NaYZnSe3 in Cmcm / r2SCAN+rVV10 / largest principal effective mass of holes 3.32 m_e / energy separation between the highest and second-highest valence bands at the VBM k-point 0.02 eV / minimum CB to CB+1 separation ΔE_min around the CBM 0.19 eV / smallest energy separation to the next band among states near the valence band maximum 0.00 eV
As4Ba2Mn2Th in R-3m, rhombohedral / r2SCAN / largest principal effective mass of holes 17.45 m_e / energy separation between the highest and second-highest valence bands at the VBM k-point 0.00 eV / minimum CB to CB+1 separation ΔE_min around the CBM 0.43 eV / smallest energy separation to the next band among states near the valence band maximum 0.00 eV
Ag2MoO4 in Fd-3m, cubic / r2SCAN / largest principal effective mass of holes 3.80 m_e / energy separation between the highest and second-highest valence bands at the VBM k-point 0.00 eV / minimum CB to CB+1 separation ΔE_min around the CBM 0.46 eV / smallest energy separation to the next band among states near the valence band maximum 0.00 eV
PbS2Sn in P21, monoclinic / r2SCAN+rVV10 / largest principal effective mass of holes 1.05 m_e / energy separation between the highest and second-highest valence bands at the VBM k-point 1.03 eV / minimum CB to CB+1 separation ΔE_min around the CBM 0.07 eV / smallest energy separation to the next band among states near the valence band maximum 0.85 eV / max(me*, mh*) over all directions 1.05 m_e
Bi2CaO9Sb2 in Fmm2, orthorhombic / r2SCAN / largest principal effective mass of holes 45.76 m_e / energy separation between the highest and second-highest valence bands at the VBM k-point 0.17 eV / minimum CB to CB+1 separation ΔE_min around the CBM 1.61 eV / smallest energy separation to the next band among states near the valence band maximum 0.09 eV
N8Pb2Si5 in Pmn21, orthorhombic / r2SCAN / largest principal effective mass of holes 3.63 m_e / energy separation between the highest and second-highest valence bands at the VBM k-point 0.23 eV / minimum CB to CB+1 separation ΔE_min around the CBM 0.07 eV / smallest energy separation to the next band among states near the valence band maximum 0.00 eV / energy separation between the CBM and the opposite-spin conduction band edge 0.00 eV / depth of the highest opposite-spin valence state below the valence band maximum 0.00 eV
ClMnSbSe2 in C2/m, monoclinic / r2SCAN+rVV10 / largest principal effective mass of holes 8.19 m_e / energy separation between the highest and second-highest valence bands at the VBM k-point 0.30 eV / minimum CB to CB+1 separation ΔE_min around the CBM 0.39 eV / smallest energy separation to the next band among states near the valence band maximum 0.20 eV
BiF5Rb2 in P4mm, tetragonal / r2SCAN / largest principal effective mass of holes 9.87 m_e / energy separation between the highest and second-highest valence bands at the VBM k-point 1.98 eV / minimum CB to CB+1 separation ΔE_min around the CBM 0.75 eV / smallest energy separation to the next band among states near the valence band maximum 1.78 eV / average effective mass of the heavier carrier 2.17 m_e / electron–hole mass asymmetry (larger mean mass divided by smaller) 2.77
NaAuF2 in R-3m / r2SCAN / largest principal effective mass of holes 25.87 m_e / hole density-of-states effective mass 6.22 m_e / energy separation between the highest and second-highest valence bands at the VBM k-point 1.30 eV / smallest energy separation to the next band among states near the valence band maximum 1.21 eV
TlSe-type InS2Tl / r2SCAN+rVV10 / largest principal effective mass of holes 1.84 m_e / energy separation between the highest and second-highest valence bands at the VBM k-point 1.17 eV / minimum CB to CB+1 separation ΔE_min around the CBM 1.72 eV / smallest energy separation to the next band among states near the valence band maximum 1.08 eV / average effective mass of the heavier carrier 0.57 m_e
Cd2S4Si in I-4, tetragonal / r2SCAN (remark: or more) / largest principal effective mass of holes 50 m_e
LiO3RbSn2 in R-3c, rhombohedral / r2SCAN+rVV10 / largest principal effective mass of holes 0.93 m_e / energy separation between the highest and second-highest valence bands at the VBM k-point 1.19 eV / minimum CB to CB+1 separation ΔE_min around the CBM 0.00 eV / smallest energy separation to the next band among states near the valence band maximum 0.76 eV
AsLiSr in Pnma, orthorhombic / r2SCAN+rVV10 / largest principal effective mass of holes 0.97 m_e / energy separation between the highest and second-highest valence bands at the VBM k-point 0.11 eV / minimum CB to CB+1 separation ΔE_min around the CBM 0.40 eV / smallest energy separation to the next band among states near the valence band maximum 0.04 eV / average effective mass of the heavier carrier 0.49 m_e
AlO4Ta in I41md, tetragonal / r2SCAN / largest principal effective mass of holes 2.14 m_e / energy separation between the highest and second-highest valence bands at the VBM k-point 0.67 eV / minimum CB to CB+1 separation ΔE_min around the CBM 0.57 eV / smallest energy separation to the next band among states near the valence band maximum 0.66 eV / average effective mass of the heavier carrier 1.79 m_e / electron–hole mass asymmetry (larger mean mass divided by smaller) 1.32
ilmenite-type CaO3Sn / r2SCAN / largest principal effective mass of holes 4.201 m_e / energy separation between the highest and second-highest valence bands at the VBM k-point 0.22 eV
KO2Rh in R-3m, rhombohedral / r2SCAN (remark: or more) / largest principal effective mass of holes 50 m_e